Mg2GeSiN4 (Pc); PBE; computed E_g (direct): 3.734 eV
ordered Hf0.5Ti0.5O2 (#115); HSEsol; computed E_g (direct): 3.885 eV
HfTiSi2O8 (I-4m2), +2.4% biaxial strain in the (001) plane, other dimensions held; PBEsol; computed E_g (direct): 2.383 eV
TiNF (#216); GW (G₀W₀@PBE); computed E_g (direct): 3.364 eV
Bi2O3 (Fdd2); PBE0@PBE; computed E_g (direct): 3.647 eV; vs expt.: Bi2O3 (β, tetragonal, P-421c): band gap = 2.58 eV
zinc-blende Sn0.5Si0.5, (111)-plane biaxial strain: -3%; PBE+D3; computed E_g (direct): 0.662 eV
LiBaBiTeO6 (F-43m); LDA+U; computed E_g (direct): 1.747 eV
wurtzite AlAs, ε_biax = +3.6% in the (10-10) plane, all other strains zero; GW (G₀W₀@PBE); computed E_g (direct): 1.870 eV; vs expt.: unstrained AlAs (zincblende, F-43m): smallest direct gap = 3.03 eV (300 K, excitonic gap, photoluminescence)